compound; symmetry; theory; net spin moment [μB per atom]
orthorhombic Br₆Ca₂Hg; Pnnm; rev-vdW-DF2; 0.00